DFT results

InScAl2O6 in P21/c, (001) slab, 7.7 Å film | DFT (PBE) | mean distance to the nearest neighbour: 1.853 Å | distance between the film's outermost nuclei: 6.724 Å | shortest distance between two atoms: 1.725 Å
marcasite-type FeSe2 in Pnnm, (010) surface, 8.7 Å film | r2SCAN meta-GGA (remark: doubtful: the gap is so narrow that the bands may be crossed or inverted) | calculated band gap: 0.10 eV [lab value: bulk FeSe2 (Pnnm): band gap = 0.9 eV]
wurtzite BP, (11-20) slab, 9.5 Å film | DFT-LDA | mean distance to the nearest neighbour: 1.896 Å | distance between the film's outermost nuclei: 7.987 Å | shortest distance between two atoms: 1.843 Å
NiPt in R-3m, (11-20) slab, 8.0 Å film | DFT-LDA (remark: doubtful: it includes the strain energy of another functional's geometry) | surface energy: 2.93 J/m²
CaMg2Bi2 in P-3m1, (0001) slab, 7.6 Å film | PBE0@PBE | calculated band gap: 1.91 eV
TiGeSi in Fdd2, (010) surface, 10.8 Å film | DFT-LDA | work function: 4.19 eV
BeFeNiSi in F-43m, (110) slab, 7.6 Å film | PET-OMat-S (machine-learned potential) | surface energy: 2.03 J/m²
Sc2InN3 in C2/m | PET-MAD-S 1.6 (machine-learned potential) | volume: 11.8 Å³ per atom
β-La | r2SCAN+SOC | density of states within about 0.4 eV of the Fermi level: 1.642 states/eV per atom
ordered Hf0.5Zr0.5O2 in P21/m, (010) slab, 7.1 Å film | DFT (PBEsol) | ionization potential: 5.85 eV
Li3PSe2S2 in Fmm2 | HSEsol | calculated band gap: 3.21 eV
ordered Sn0.6Si0.1Ge0.3 in Pm | r2SCAN meta-GGA | formation energy: 0.07 eV per atom
HfSSe in P-3m1, sheet, 3 layers | PBE+D3(BJ) | ionization potential: 5.69 eV
HfSnS4 in P3m1, P substituting for S (site 1 of 4), 1 in 16 | DFT (PBE) | calculated widest gap near the Fermi level: 0.572 eV | calculated gap between filled and empty levels: 0.000 eV
In4Se3S in Cm | PBE+D3(BJ) | volume: 28.5 Å³ per atom
IrPtSi2 in Pmn21, (100) slab, 7.1 Å film | PET-OMat-S (machine-learned potential) | surface energy: 1.77 J/m²
ordered GaAs0.8Sb0.2 in Cm, substitutional Se impurity at the As site (site 2 of 4), 1 in 12 | PET-MAD-S 1.6 (machine-learned potential) | substitution energy: 0.06 eV
Al4Te2SeS, As substituting for S in a sheet, 1 in 4 | DFT (PBEsol) (remark: doubtful) | ionization potential: 5.12 eV
ordered HgSe0.25Te0.75 in Fmm2 | DFT (PBEsol) | volume: 33.1 Å³ per atom
Sb6Se2Te7 in C2/m, free-standing 2D crystal, 1 layer | r2SCAN+D3(BJ) | electron affinity: 4.30 eV
Zr2AlN3 in I4/mmm, (001) slab, 20.0 Å film | DFT (PBEsol) | density of states within about 0.2 eV of the Fermi level: 0.296 states/eV per atom
Sb2SeTe2 in R3m, free-standing 2D crystal, 2 layers | PBE+D3(BJ) (remark: doubtful) | ionization potential: 5.24 eV
MnZnTe2 in R3m | PET-OMat-S (machine-learned potential) (remark: not the ground state) | formation energy: -0.29 eV per atom
bcc In, substitutional Pb impurity, 1 in 32 | SevenNet-l3i5 (machine-learned potential) | substitution energy: 0.05 eV